DFT results

## NiPV (space group P-62m), As_{P} defect (3-fold site), 1 in 9
DFT (LDA) results
density of states within about 0.4 eV of the Fermi energy: 0.956 states/eV per atom

## LaAu2ZnGa (space group I-4m2), Ag substituting for Au, 1 in 10
r2SCAN+rVV10 results
density of states within about 0.4 eV of the Fermi energy: 0.569 states/eV per atom

## OSn2Ti6 (space group Fm-3m), Ti_{i}[0] defect, 36-atom cell
DFT (LDA) results
density of states within about 0.4 eV of the Fermi energy: 1.039 states/eV per atom

## PScZr2 (space group Cmcm), B_{P} defect, 1 in 6
DFT-HSE06 results
density of states within about 0.4 eV of the Fermi energy: 0.594 states/eV per atom

## L10 IrV
HSEsol results
density of states within about 0.4 eV of the Fermi energy: 0.747 states/eV per atom

## Mg2Pd9Ta (space group P4/mmm), N_{i}[0] defect, 24-atom cell
optB88-vdW results
density of states within about 0.4 eV of the Fermi energy: 0.558 states/eV per atom

## AgBa2Sn4Zn3 (space group P-4m2), Sn_{Zn}[0] defect (4-fold site), 30-atom cell
DFT-PBEsol results
density of states within about 0.4 eV of the Fermi energy: 0.321 states/eV per atom

## MnS2Zr6 (space group P31m), V_{S}[0] defect, 27-atom cell
DFT-HSE06 results
density of states within about 0.4 eV of the Fermi energy: 0.568 states/eV per atom
spin polarisation of the electronic states near the Fermi level: 5.02 %
largest single-site spin moment (m_max): 3.030 μB